Simulation summary

compound & symmetry & case & functional & remark & result \\
\hline
self-trapped holes (a peroxide at charge +2) in amorphous InGaZnO4 & - & on atoms within a few Å of an O site at the top of the valence band, originally bonded to Zn at 1.89 Å, Zn at 1.98 Å, Zn at 2.00 Å, Zn at 2.00 Å & HSE06 hybrid DFT & a learned potential made the glass; not checked against measurements, and a related check on crystals missed; a single hole may be bound too weakly; one site in one model & transition level below conduction band (+2/+1) 1.12 eV; transition level below conduction band (+1/0) 2.01 eV; transition level above valence band (+2/+1) 1.29 eV; transition level above valence band (+1/0) 0.40 eV \\
gas-phase dissociation TeEtCl → TeEt + Cl & - & - & PBE0-D3(BJ)//ωB97X-D3(BJ) & not checked against measurements & bond dissociation energy at 0 K 2.70 eV \\
amorphous Si3N4 with 4.3 NH2 and 4.3 NH per nm² & - & reaction [C5H7O2]* + Ru(dmbd)(CO)3 → [C5H7O2]Ru(dmbd)(CO)2* + CO (Ru(dmbd)(CO)3 = tricarbonyl(2,3-dimethylbutadiene)ruthenium) at a full inhibitor layer of acetylacetone (enol) (bound by Hacac + NH2* → C5H7O2* + NH3; 3.4 per nm²), less one molecule per cell,, 1.16 nm² cell, gas at 10 Pa & transition-state theory on r²SCAN+rVV10 & not checked against measurements; its edge-sharing tetrahedra may be unusually reactive; one patch of a glass that a learned potential made; the slab has a lower form; with estimated vibrations & Arrhenius activation energy of desorption of the gaseous product (250 °C) 0.15 eV; log10 of the prefactor of desorption of the gaseous product in s⁻¹ (250 °C) 14.2; log10 of the rate constant of desorption of the gaseous product in s⁻¹ (250 °C) 12.7 \\
an isolated pair of neutral Li and Cd atoms & - & lowest electronic state found & scalar-relativistic r²SCAN & - & energy of the next electron configuration found above the lowest (0.125 Å apart) 0.90 eV; energy of the next electron configuration found above the lowest (0.15 Å apart) 0.87 eV; energy of the next electron configuration found above the lowest (0.2 Å apart) 0.70 eV; energy of the next electron configuration found above the lowest (0.25 Å apart) 0.05 eV; energy of the next electron configuration found above the lowest (0.3 Å apart) 0.60 eV; energy of the next electron configuration found above the lowest (0.35 Å apart) 0.69 eV \\
3C-SiC & - & substitutional iron impurity at the carbon site, 1 × 10²⁰ defects per cm³ in the +2 charge state, 2 unpaired spins each, iron displaced to an interstitial-like position next to its vacated site, excluding scattering by free carriers & PBEsol (partly with r²SCAN force constants) + T-matrix and Boltzmann transport & the same calculation in r2SCAN missed its lab check on dopants that give free carriers; the defect's scattering is probably a little low; leaves out scattering by the defect's spin or reorientation; from a small supercell, whose images affect the defect strongly; rough, as it relaxed to another structure than r2SCAN's; that move may be an artifact of one k-point; rough, as its distortion may be an artifact of one k-point; sensitive to a small gap between the defect's levels & mean phonon-defect scattering rate from the force-constant change alone (2 THz) 1.1 ns⁻¹; mean phonon-defect scattering rate from the force-constant change alone (3 THz) 9.7 ns⁻¹; mean phonon-defect scattering rate from the force-constant change alone (4 THz) 100 ns⁻¹; mean phonon-defect scattering rate from the force-constant change alone (6 THz) 130 ns⁻¹; mean phonon-defect scattering rate from the force-constant change alone (8 THz) 170 ns⁻¹; mean phonon-defect scattering rate from the force-constant change alone (12 THz) 170 ns⁻¹ \\
a-Al$_{2}$O$_{3}$ on a-InGa$_{3}$Zn$_{2}$O$_{8}$ & - & Zn atom (bonded to 1 H at 1.68 Å and 3 O at 1.92 to 2.06 Å; bonded to the added H; 0.3 Å into the amorphous InGa3Zn2O8 from the interface) at an O vacancy with added 2 H (charge +2; 0.9 Å into the amorphous InGa3Zn2O8 from the interface) in a stack & PBEsol ΔSCF on HSE06 geometries & atoms' shifts narrowly missed their lab check; one small model of the interface; includes a wider rearrangement of the stack & core-level Zn 2p binding-energy shift (relative to the mean line inside the amorphous InGa3Zn2O8 without the defect) 1.35 eV; initial-state part of the Zn 2p shift (relative to the mean line inside the amorphous InGa3Zn2O8 without the defect) 1.54 eV; final-state (screening) part of the Zn 2p shift (relative to the mean line inside the amorphous InGa3Zn2O8 without the defect) -0.19 eV \\
gas-phase reaction IrHF2 → IrF + HF & - & - & ωB97M(2)//PBE0-D3(BJ) & not checked against measurements; the saddle lies below the separated products & activation enthalpy at 298 K (one step) 154.5 kJ/mol \\
Hf$_{0.5}$Zr$_{0.5}$O$_{2}$ in the tetragonal P42/nmc phase with 12.5% scandium and 12.5% tantalum substitution on the cation sublattice & - & zero pressure, one Hf$_{12}$Zr$_{12}$Sc$_{4}$Ta$_{4}$O$_{64}$ SQS & r2SCAN meta-GGA & not checked against measurements; the tetragonal cell has distorted in this method & shortest edge of the pseudocubic cell 5.062 Å; middle edge of the pseudocubic cell 5.078 Å; longest edge of the pseudocubic cell 5.257 Å \\
amorphous HfO$_{2}$ with 6.7 OH/nm² & - & reaction Hf(NMe2)4 → HfC8H24N4(H)* (in which the surface's O-H bond parts, with what it took from the surface in brackets; Hf(NMe2)4 = tetrakis(dimethylamido)hafnium) at a full inhibitor layer of hexafluoroacetylacetone (enol) (bound by Hhfac + OH* → C5HO2F6* + H2O; 2.5 per nm²), 1.19 nm² surface unit cell & r²SCAN+rVV10 & not checked against measurements; an unconfirmed saddle; one patch of a glass that a learned potential made & transition-state energy (relative to the separated reactants) 0.02 eV; activation barrier (from the adsorbed state) 0.69 eV; shift of the transition-state energy by the inhibitor (inhibited less uninhibited surface, each at its best site) 2.47 eV \\
a-InGaZnO (In:Ga:Zn = 1:4:1) with one O atom replaced by N & - & O site, pre-defect bonds to Ga of 1.83/1.92/2.15 Å, E$_{F}$ = E$_{C}$, vs. ½N$_{2}$ and ½O$_{2}$ & HISS & a learned potential made the glass; not checked against measurements, and a related check on crystals missed; one site in one model; includes a lasting rearrangement of the glass & formation energy (charge +1) 6.01 eV \\
(100)-(2×1) Si$_{0.5}$Ge$_{0.5}$ with one Cl on each dimer atom & - & etch step (*Si)SiCl3 + H(g) → *Si• + SiHCl3(g) (H• breaking the last Si-Si back bond; once the site has reacted with 2 Cl2), surface unit cell of 1.22 nm² & RPBE//r²SCAN+rVV10 & r2SCAN+rVV10 missed its lab check on barriers; includes the strain of a crowded layer; one random arrangement of the alloy; other bonds change too; semilocal DFT tends to lower or remove radicals' barriers; the saddle covers only part of the step & reverse barrier (from the adsorbed products) 5.47 eV \\
MoBr* + H* → Mo* + HBr* on Mo$_{3}$Si (110), Si-terminated surface & - & - & r²SCAN+rVV10//rev-vdW-DF2 & the same calculation in rev-vdW-DF2 missed its lab check; only an estimate, as no saddle converged & activation barrier from the separately adsorbed reactants 2.04 eV \\
Mg/Ti co-doped rocksalt AlN with 4.17% Mg and 4.17% Ti on the cation sites & - & zero pressure, one Al$_{44}$Mg$_{2}$Ti$_{2}$N$_{48}$ SQS & HSE06 on r²SCAN+rVV10 geometries & the same calculation in r2SCAN+rVV10 missed its lab check & energy relative to the wurtzite phase 249.1 meV per formula unit \\
complex formation equilibrium [In(H$_{2}$O)$_{6}$]³⁺ + C$_{4}$H$_{4}$O$_{5}$²⁻ ⇄ [In(C$_{4}$H$_{4}$O$_{5}$)(H$_{2}$O)$_{3}$]⁺ + 3 H$_{2}$O in aqueous medium & - & ligand, in any protonation state: L-malate & r²SCAN-D4/SMD//B3LYP-D4 with no outer waters & the same calculation in ωB97M-V/SMD missed its lab check; the method's mean absolute error on like measurements is 8.8 log units & log10 of the binding constant at 25 °C 19.3 \\
zincblende InP & F-43m & substitutional platinum impurity at the indium site, charge -1, defect conc. 1E20 cm-3, w/o free-carrier scattering & HSE06 (partly with r²SCAN force constants) + T-matrix and Boltzmann transport & the same calculation in r2SCAN missed its lab check on dopants that give free carriers; the defect's scattering is probably a little low; rough, as its electronic state depends on the k-points; the force constants are rough & mean phonon-defect scattering rate (0.5 THz) 0.11 ns⁻¹; mean phonon-defect scattering rate (1 THz) 4.8 ns⁻¹; mean phonon-defect scattering rate (1.5 THz) 51 ns⁻¹; mean phonon-defect scattering rate (2 THz) 53 ns⁻¹; mean phonon-defect scattering rate (3 THz) 39 ns⁻¹ \\
SiCl$_{4}$ adsorption on chlorinated rutile-phase TiO$_{2}$(110) (2.6 Cl_t and 2.6 Cl_br per nm²) & - & adsorbed without dissociation, 0.87/nm² & RPA@PBEsol//r²SCAN+rVV10 & not checked against measurements; depends on the slab's thickness & adsorption energy (negative if bound) -0.43 eV \\